amorphous 3:1:2 indium-gallium-zinc oxide, 12 O atoms (those within 4 Å of the defect) at an O vacancy (charge 0; the missing O was bonded to 3 In and 1 Ga; nearest metals In at 1.9 Å, In at 2.1 Å, In at 2.3 Å, Ga at 2.9 Å and Zn at 3.3 Å) by DFT (r2SCAN) (remark: not checked against measurements; a learned potential made the glass) -> mean initial-state ΔEB(O 1s) relative to the same atoms with no defect -0.04 eV
amorphous 1:2:1 indium-gallium-zinc oxide, 12 non-hydroxyl O atoms (those within 4 Å of the defect) at interstitial H (charge -1; as a hydroxyl; nearest metals Zn at 2.2 Å, Ga at 2.2 Å, In at 2.7 Å, Zn at 2.8 Å and Ga at 3.1 Å) by DFT (r2SCAN) (remark: not checked against measurements; a learned potential made the glass; metals trap two of the electrons, and in HSE06 such forms are almost never as stable as charge +1; without the cell's charged background, about 0.2 eV higher per unit of positive charge) -> mean initial-state ΔEB(O 1s) relative to the same atoms with no defect 0.00 eV
amorphous Ga-Zn oxide (Ga:Zn = 1:1), 13 O atoms (those within 4 Å of the defect) at interstitial H (charge -1; as H on metal; nearest metals Zn at 1.7 Å, Zn at 1.7 Å, Ga at 2.6 Å, Ga at 3.0 Å and Zn at 3.4 Å) by DFT (r2SCAN) (remark: not checked against measurements; a learned potential made the glass; the structure isn't a minimum in HSE06; usually not the lowest form at this charge; without the cell's charged background, about 0.2 eV higher per unit of positive charge) -> mean initial-state ΔEB(O 1s) relative to the same atoms with no defect -0.04 eV
amorphous In-Zn oxide (In:Zn = 2:1), 16 O atoms (those within 4 Å of the defect) at an O vacancy holding one H (charge -1; as H on metal; the missing O was bonded to 3 In; nearest metals In at 1.8 Å, In at 2.1 Å, In at 2.7 Å, In at 3.5 Å and In at 3.6 Å) by DFT (r2SCAN) (remark: not checked against measurements; a learned potential made the glass; it may ionize in a larger cell; metals trap two of the electrons, and in HSE06 such forms are almost never as stable as charge +1; without the cell's charged background, about 0.2 eV higher per unit of positive charge) -> mean initial-state ΔEB(O 1s) relative to the same atoms with no defect -0.01 eV
amorphous 5:1:6 indium-gallium-zinc oxide, 14 O atoms (those within 4 Å of the defect) at an O vacancy holding one H (charge +1; as H on metal; the missing O was bonded to 4 Zn; nearest metals Zn at 1.9 Å, Zn at 1.9 Å, Zn at 1.9 Å, Zn at 2.2 Å and Ga at 3.4 Å) by DFT (r2SCAN) (remark: not checked against measurements; a learned potential made the glass; without the cell's charged background, about 0.2 eV higher per unit of positive charge) -> mean initial-state ΔEB(O 1s) relative to the same atoms with no defect 0.05 eV
amorphous 2:3:1 indium-gallium-zinc oxide, 13 non-hydroxyl O atoms (those within 4 Å of the defect) at interstitial H (charge +1; as a hydroxyl; nearest metals Zn at 2.3 Å, Ga at 2.6 Å, In at 2.6 Å, In at 2.7 Å and Ga at 2.9 Å) by DFT (r2SCAN) (remark: not checked against measurements; a learned potential made the glass; without the cell's charged background, about 0.2 eV higher per unit of positive charge) -> mean initial-state ΔEB(O 1s) relative to the same atoms with no defect 0.15 eV
amorphous In-Ga-Zn oxide (In:Ga:Zn = 3:1:1), 11 O atoms (those within 4 Å of the defect) at interstitial H (charge -1; as H on metal; nearest metals Zn at 1.6 Å, In at 1.9 Å, In at 2.3 Å, Zn at 3.0 Å and Zn at 3.5 Å) by DFT (r2SCAN) (remark: not checked against measurements; a learned potential made the glass; usually not the lowest form at this charge; without the cell's charged background, about 0.2 eV higher per unit of positive charge) -> mean initial-state ΔEB(O 1s) relative to the same atoms with no defect -0.15 eV
amorphous 5:1:3 indium-gallium-zinc oxide, 13 non-hydroxyl O atoms (those within 4 Å of the defect) at interstitial H (charge -1; as a hydroxyl; nearest metals Zn at 2.6 Å, Zn at 2.6 Å, In at 2.6 Å, In at 2.6 Å and Ga at 2.7 Å) by DFT (r2SCAN) (remark: not checked against measurements; a learned potential made the glass; metals trap two of the electrons, and in HSE06 such forms are almost never as stable as charge +1; includes a lasting rearrangement of the glass; without the cell's charged background, about 0.2 eV higher per unit of positive charge) -> mean initial-state ΔEB(O 1s) relative to the same atoms with no defect -0.09 eV
amorphous InZnO_x (In/Zn = 5/1), 13 O atoms (those within 4 Å of the defect) at an O vacancy (charge +2; the missing O was bonded to 3 In; nearest metals In at 2.2 Å, In at 2.4 Å, In at 2.7 Å, Zn at 2.9 Å and In at 3.4 Å) by DFT (r2SCAN) (remark: not checked against measurements; a learned potential made the glass; without the cell's charged background, about 0.2 eV higher per unit of positive charge) -> mean initial-state ΔEB(O 1s) relative to the same atoms with no defect 0.25 eV
amorphous Ga2O3, 13 non-hydroxyl O atoms (those within 4 Å of the defect) at interstitial H (charge -1; as a hydroxyl; nearest metals Ga at 2.5 Å, Ga at 2.6 Å, Ga at 2.9 Å, Ga at 3.2 Å and Ga at 3.2 Å) by DFT (r2SCAN) (remark: not checked against measurements; a learned potential made the glass; it may ionize in a larger cell; metals trap two of the electrons; without the cell's charged background, about 0.2 eV higher per unit of positive charge) -> mean initial-state ΔEB(O 1s) relative to the same atoms with no defect -0.22 eV
amorphous InZnO_x (In/Zn = 1/2), 19 O atoms (those within 4 Å of the defect) at an O vacancy holding two H (charge 0; as two H on metals; the missing O was bonded to 2 In and 2 Zn; nearest metals In at 2.1 Å, Zn at 2.2 Å, Zn at 2.4 Å, In at 2.8 Å and Zn at 3.0 Å) by DFT (r2SCAN) (remark: not checked against measurements; a learned potential made the glass; includes a lasting rearrangement of the glass) -> mean initial-state ΔEB(O 1s) relative to the same atoms with no defect 0.07 eV